[DFT-r2SCAN] a-InGaZnO₄, Zn atom (bonded to 4 O; to 5 O without the defect; 2.42 Å from the defect) at an O vacancy holding one H (charge -1; as H on metal; the missing O was bonded to 1 In, 1 Ga and 2 Zn; nearest metals Ga at 1.7 Å, Zn at 2.0 Å, Zn at 2.4 Å, In at 3.1 Å and Ga at 3.2 Å) (remark: not checked against measurements; a learned potential made the glass; it may ionize in a larger cell; metals trap two of the electrons, and in HSE06 such forms are almost never as stable as charge +1; without the cell's charged background, about 0.2 eV higher per unit of positive charge; with the core hole its sign may differ): initial-state ΔBE(Zn 1s) vs. the Zn mean in the defect-free film = -0.31 eV, Zn 1s binding energy shift in the initial-state approximation, relative to the same atom without the defect = -0.15 eV